{"formula": "reaction PhEt* → cyclo[C(CHCH3)CHCHCHCHCH]* + H* on Ru(0001)", "case": "PhEt: ethylbenzene", "xc": "harmonic transition-state theory on r2SCAN+rVV10//rev-vdW-DF2", "remark": "the same calculation in rev-vdW-DF2 missed its lab check on barriers", "log10 kf(200 °C) in s⁻¹": 12.1, "log10 kf(300 °C) in s⁻¹": 12.2, "log10 kf(400 °C) in s⁻¹": 12.3, "log10(k_rev/s⁻¹) at 300 °C, per site at unit coverages": 5.8, "log10 of the reactive uptake coefficient per gas-surface collision at T = 300 °C": 0.0}
{"formula": "the reaction MoOF4* → MoF4* + O* on Mo(110) precovered with 8.0 O per nm²", "case": "1.12 nm² cell", "xc": "harmonic transition-state theory on rev-vdW-DF2", "remark": "this method missed its lab check on clean surfaces' barriers; the layer rearranges into a higher form than its reference, and a lower one may exist", "log10 kf(200 °C) in s⁻¹": 12.2, "log10 kf(300 °C) in s⁻¹": 12.3, "log10 kf(400 °C) in s⁻¹": 12.4, "log10(k_rev/s⁻¹) at 300 °C, per site at unit coverages": 6.1, "log₁₀ of the reaction probability per gas-surface collision at 300 °C, without blocking by the layer": 0.0}